r²SCAN predicts that a tetragonal Hf<sub>4</sub>ScN<sub>4</sub>(001) slab [I4/m] (4.5 Å film) has a specific surface energy of 1.7 J m-2.

SevenNet-0 (machine-learned potential) predicts that LaY3Hf3ZrO14 [R-3m] has a bulk modulus B<sub>0</sub> of 165 GPa.

PET-OMAD-S (machine-learned potential) predicts that a neutral Ca interstitial in CaLa5Au6 [C2/m] (24-atom cell, from the pure elements) has a formation enthalpy of 1.9 eV.

HSE predicts that the (100) surface of InAl2AsSb2 [Imm2] (10.8 Å film) has a computed band gap E<sub>g</sub> of 1.3 eV.